Computed values

PBEsol+DMFT gives ZrNiAs in No. 194 a largest lasting moment of a d shell in the paramagnet of 0.050 μB, a largest instantaneous moment of a d shell of 0.977 μB and a mass enhancement of the quasiparticles of 1.115.
HSE06 gives Nb3Au2 in No. 139 (remark: without LO-TO splitting) a top optical phonon of 254 cm-1.
LDA gives AgAlSeS in I212121 an energy of formation of -0.70 eV/atom.
PBEsol gives Mg4BeSe2Te3 in Imm2 a lowest optical phonon at the zone centre (negative if imaginary) of 34.05 cm⁻¹.
LDA (VWN) predicts that 2H-WTe2 (+0.8% (0001) biaxial strain) has a calculated smallest direct gap of 0.887 eV.
OFR2 gives LaPt2GaGe in No. 107 an energy of formation of -0.93 eV/atom.
r2SCAN predicts that TiCuAl2 in No. 123 has a volume of 14.5 Å³/atom.
PET-OMat-S (machine-learned potential) predicts that BaCaV2Ni2Sb4 in C222 has a volume of 23.7 Å³/atom.